First-principles data

Formula  Symmetry  System  Theory  Remark  Surface energy [J/m²]
delafossite CuYO2  #166  (11-20) face, 3.5-Å-thick slab  SevenNet-0 (machine-learned potential)  -  0.8
In3As2Sb  #156  (11-20) face, 4.4-Å-thick slab  DFT (PBE)  doubtful: it includes the strain energy of another functional's geometry  0.3